compound & case & method & remark & result \\
\hline
monoclinic HfO₂(-111), initially bare, with 0.8 HBr per nm² added & recoil ejection of H from the surface, kick along the outward normal to the H atom, which has 1 H-O bond to the surface and lies 0.39 Å below the highest atom, 1.31 nm² cell at 0 K & PBEsol on r²SCAN geometries & not checked against measurements & ΔE for removal of neutral H to infinity (all atoms frozen) 5.29 eV \\
Si(111):H (1 H per top Si) after H → I exchange at 5.2 sites/nm² & recoil ejection of I from the surface, kick along the outward normal to the I atom, which has 1 I-Si bond to the surface and is outermost, 1.15 nm² cell at 0 K & r2SCAN & this method missed its lab check on differences between elements' cohesive energies & ΔE for removal of neutral I to infinity (all atoms frozen) 2.75 eV \\
Mo(110), with half a layer of O in threefold hollows (2×1), then modified (added F: 7.2 per nm²) & recoil ejection of F from the surface, kick along the outward normal to the F atom, which has 3 F-Mo bonds to the surface and lies 0.02 Å below the highest atom, 1.12 nm² cell at 0 K & RPBE on r²SCAN geometries & the same calculation in r2SCAN missed its lab check on differences between elements' cohesive energies & ΔE for removal of neutral F to infinity (all atoms frozen) 4.32 eV \\
initially adsorbate-free Ru(0001) slab with F added at an areal density of 1.3 nm⁻² & recoil ejection of F from the surface, kick along the outward normal to the F atom, which has 3 F-Ru bonds to the surface and is outermost, 0.76 nm² cell at 0 K & PBEsol on r²SCAN geometries & the same calculation in r2SCAN missed its lab check on differences between elements' cohesive energies & ΔE for removal of neutral F to infinity (all atoms frozen) 4.53 eV \\